DFT results

tetragonal Co<sub>5</sub>Pt<sub>3</sub>Pd<sub>2</sub> in P4/mmm
functional: PBEsol
density of states within about 0.4 eV of the Fermi level: 1.187 states/eV per atom
spin polarisation near the Fermi level: -62.94 %
largest spin moment on one atom: 1.915 μB

Rb2CoF4 in I4/mmm
functional: r2SCAN
formation energy: -2.67 eV per atom